{"compound": "Sn6AuPd3", "space_group": "R-3m", "method": "DFT (r2SCAN)", "Pd 4d electron count per atom (filled states)": 9.3, "normalized first moment of the occupied Pd 4d projected density of states about E_F [eV]": -3.74, "Au 5d electron count per atom (filled states)": 9.6, "normalized first moment of the occupied Au 5d projected density of states about E_F [eV]": -4.88, "Sn 5s electron count per atom (filled states)": 1.5, "normalized first moment of the occupied Sn 5s projected density of states about E_F [eV]": -7.30}